Calculated properties

| formula | symmetry | system | theory | calculated widest gap near the Fermi level [eV] | calculated gap between filled and empty levels [eV] |
|---|---|---|---|---|---|
| ScIn2GaO6 | No. 146 | Sn(In) (site 2 of 2), substituted fraction x = 1/8 | PBE | 2.009 | 0.000 |